Computed values

DLPNO-CCSD(T)/CBS//B3LYP-D4 plus ωB97M-V/SMD solvation run on H3O⁺-mediated Si–O bond hydrolysis in Si(OSiH3)F2–OSiH3 (SiO2 cluster model) in aqueous solution, 1 explicit waters added, 1 mol/L etchant, associative (A) path, not the lowest-lying path found (remark: this method missed its lab check; with so few waters the barrier may be far off) finished: Gibbs free energy barrier at 25 °C (largest rise from the reactants or any preceding minimum) = 111.8 kJ/mol
PBEsol run on wurtzite AlN co-doped with In (16.7% of cation sites) and La (16.7% of cation sites), σ = 0, single SQS configuration, Al32In8La8N48 (remark: not checked against measurements) finished: a lattice parameter = 3.314 Å, unit-cell dimension along the c axis = 5.301 Å
HSE06 at r²SCAN's lattice run on ordered Hf0.5Zr0.5O2 (space group Pc), complex of a substitutional lanthanum impurity at the zirconium site and an interstitial hydrogen atom, polar orthorhombic phase, Hf and Zr in alternate (001) planes, charge -2, C1 symmetry, local vibrational mode: the highest of 3 finished: harmonic wavenumber for a supercell of 96 lattice sites with single-k-point sampling = 1429 cm^-1
r²SCAN run on amorphous In-Zn oxide (In:Zn = 5:1), O atom (bonded to 4 In at 2.15 to 2.20 Å), defect-free, quenched sample 7 (remark: such values missed their lab check; a learned potential made the glass; the sign means little, as η is near 1) finished: nuclear quadrupole coupling constant C_Q of ¹⁷O = 1.98 MHz, quadrupolar asymmetry parameter ηQ = 0.94
HSE06 on r²SCAN geometries run on amorphous Ga-Zn oxide (Ga:Zn = 5:1), O vacancy holding one H (charge 0; as H on metal; the missing O was bonded to 2 Ga and 1 Zn; nearest metals Ga at 1.6 Å, Zn at 2.1 Å, Ga at 2.8 Å, Ga at 3.1 Å and Ga at 3.2 Å) (remark: not checked against measurements; a learned potential made the glass; this form is never the stable one in HSE06) finished: rms EPR linewidth ΔB_rms (whole pattern, In, Ga and H hyperfine structure) = 163.3 mT, rms width of the whole ESR spectrum from In, Ga and H hyperfine coupling with the dominant nucleus omitted = 7.0 mT, spin delocalization (participation ratio, fraction of the ~170-atom cell) = 0.025
ωB97X-D3(BJ) (ωB97X-V for some structures) run on exit-channel complex of the protolysis WH2Cl4(g) + H2(g) → WH3Cl3(g) + HCl(g), calculated as a singlet finished: entropy minus the summed entropies of the isolated reactants, all at 1 bar and 298 K = -70.4 J/(mol K)
ωB97M-V//r²SCAN+rVV10 run on hexacoordinate site on the (01-12) face of GaF3, reaction Ga* + 3 F* + 2 Si(CH3)3(OCH3)(g) → Ga vacancy + GaF(OCH3)2(g) + 2 SiF(CH3)3(g) at a top Ga atom (originally bonded to 6 F), 2.01 nm² surface cell (remark: r2SCAN+rVV10 missed its lab check on which materials etch) finished: net reaction energy per atom removed = 3.82 eV
r²SCAN+rVV10 run on layered hexagonal phase of GaN containing zinc at 8.33% and zirconium at 8.33% of the cation sites, constrained to stay flat, pinned to the wurtzite polymorph's (0001) surface mesh, biaxial in-plane strain of -2%, cation disorder from a single Ga40Zn4Zr4N48 SQS (remark: not checked against measurements) finished: a lattice parameter = 3.159 Å, unit-cell dimension along the c axis = 5.248 Å
r²SCAN on HSE06 geometries run on monoclinic ZrO2 (space group P21/c), substitutional nickel impurity at the zirconium site, charge 0, spin 1, about C1 symmetry, nucleus: Zr with 7 O at 2.05 to 2.28 Å, 3.87 Å from the atom with the most spin (remark: hardly checked against measurements for such a metal; a lower, rearranged state exists; the isotropic part is numerically unsure by about 3 MHz; the isotropic part lacks core polarization; in a test radical the isotropic part was over 25% off the all-electron value) finished: ⁹¹Zr Fermi contact term A_iso = 4.93 MHz
HSE06 run on substitutional Ga on the As site near the interface of HfO2 on GaAs(110), IF 1, upper (110) GaAs face against HfO2, depth 3.1 Å in GaAs, NN: 4 Ga (remark: one site in one model; a metastable level; includes a wider rearrangement of the stack; not converged with the cell's size; this method missed its lab check; includes rebonding) finished: defect transition level above the valence band of GaAs for charge +2 → +1, without lattice relaxation after the transition = 1.13 eV, reorganisation energy released in charge state +1 after vertical charge transition from +2 = 0.90 eV, mass-weighted atomic displacement on charge capture or emission, ΔQ (+2/+1) = 19.8 amu^½ Å
HSE06 (partly with r²SCAN force constants) + T-matrix and Boltzmann transport run on C (space group Fd-3m), substitutional selenium dopant, charge state +1, 1 unpaired electron, free-carrier scattering neglected, defect concentration 1 × 10²⁰ cm⁻³, T = 300 K, RTA (remark: the same calculation in r2SCAN missed its lab check on dopants that give free carriers; leaves out scattering by the defect's spin or reorientation; from a small supercell, whose images affect the defect strongly) finished: phonon frequency f_50 at 50% of the accumulated κph = 10 THz, phonon MFP at 50% thermal conductivity accumulation = 100 nm
LAK on r²SCAN geometries run on amorphous In-Zn-O with In:Zn = 2:1, O atom (bonded to 2 In and 2 Zn; 2.97 Å from the defect) at an O vacancy holding two H (charge 0; as two H on metals; the missing O was bonded to 1 In and 2 Zn; nearest metals Zn at 2.0 Å, In at 2.1 Å, Zn at 2.3 Å, In at 3.4 Å and In at 3.4 Å) (remark: such values missed their lab check; a learned potential made the glass) finished: nuclear quadrupole coupling constant C_Q of ¹⁷O = 3.59 MHz
ωB97M-V/SMD//B3LYP-D4 run on transition state in the aqueous oxidation of the Ge-Ge bond of GeH2(GeH3)-GeH3 (a cluster model of germanium) by H2O2, 1 further explicit water, etchant at 1 mol/L, one-step oxidation; at this point: 2 Ge-O bonds form, Ge-Ge breaks and O-O breaks finished: Wiberg index of the scissile Ge–Ge bond to the leaving group = 0.82, IAO charge on the central Ge atom = 0.24 e, IAO charge on the leaving Ge = 0.32 e, Wiberg bond index of the forming Ge–O bond = 0.21
CCSD(T)//ωB97X-D3(BJ) run on gas-phase dissociative electron attachment e⁻ + BMe2(OPh) → BMe(OPh) + CH3⁻ (remark: not checked against measurements) finished: Eth (thermochemical, 0 K) = 4.38 eV
rev-vdW-DF2 run on NO adsorbed on Mo(110) precovered with 1.7 PhEt per nm², 1.75 nm² cell, PhEt: ethylbenzene (remark: this method missed its lab check on clean surfaces; the search may have missed a lower arrangement of the layer; the clean surface's cell may differ in width) finished: change in adsorption energy relative to the clean surface (positive = weaker binding) = -0.10 eV
r²SCAN-D4/SMD//B3LYP-D4 run on Si-H scission by HF2⁻ (aq., Si(OSiH3)2(SiH3)-H cluster for native Si oxide), 3 additional explicit water molecules, 1 M etchant, associative mechanism (remark: this method missed its lab check; the change with temperature is unreliable) finished: log10 of the Eyring rate constant per bond (s⁻¹) at 80 °C and 1 M etchant = 4.1